ordered Ga0.2Al0.8Sb [Imm2] (-2.25% biaxial strain in the (010) plane, other dimensions held) was studied in DFT-PBEsol, where its average nearest-neighbour interatomic distance equals 2.619 Å, its minimum first-shell coordination distance d_min of Al equals 2.623 Å and its longest Al bond length in the first coordination shell equals 2.638 Å.

Within DFT (LDA), TiHf2NbO8 [Cmm2] (+1.5% shear strain between [001] and [100]) is found to have an average nearest-neighbour interatomic distance of 1.993 Å, a minimum first-shell coordination distance d_min of Nb of 1.970 Å and a longest Nb bond length in the first coordination shell of 2.026 Å.

Within DFT-PBE, a nanosheet of Bi2As2SeTe2S3 is found to have an average nearest-neighbour interatomic distance of 2.669 Å, an out-of-plane distance between the outermost atoms of 7.281 Å, a lattice constant a of 4.002 Å, a length of lattice vector b of 6.969 Å and a mean radius of the first coordination shell around the arsenic site of 2.700 Å.

SnMoSe4 [P2_1/m] (+3% shear strain between [010] and [100]) was studied in PBE+D3(BJ), where its average nearest-neighbour interatomic distance equals 2.605 Å, its minimum first-shell coordination distance d_min of Sn equals 2.653 Å and its longest Sn bond length in the first coordination shell equals 2.681 Å.

In5GaAsP2Sb3 [Pm] (+5.4% shear strain between [010] and [001]) was studied in DFT-PBEsol, where its average nearest-neighbour interatomic distance equals 2.601 Å, its minimum first-shell coordination distance d_min of As equals 2.627 Å and its longest As bond length in the first coordination shell equals 2.667 Å.

ordered Mo0.75W0.25S2 [Imm2] (+1.5% uniaxial strain along [001], other dimensions held) was studied in PBE+D3(BJ), where its average nearest-neighbour interatomic distance equals 2.403 Å, its minimum first-shell coordination distance d_min of S equals 2.401 Å and its longest S bond length in the first coordination shell equals 2.419 Å.

HfTiPtSe6 [P3m1] (+4.5% biaxial strain in the (0001) plane, other dimensions held) was studied in PBE+D3(BJ), where its average nearest-neighbour interatomic distance equals 2.619 Å, its minimum first-shell coordination distance d_min of Pt equals 2.540 Å and its longest Pt bond length in the first coordination shell equals 2.542 Å.

Within DFT-PBE, RuCoNi2Si8 [P2/m] (+2.4% biaxial strain in the (001) plane, other dimensions held) is found to have an average nearest-neighbour interatomic distance of 2.375 Å, a minimum first-shell coordination distance d_min of Ni of 2.392 Å and a longest Ni bond length in the first coordination shell of 2.444 Å.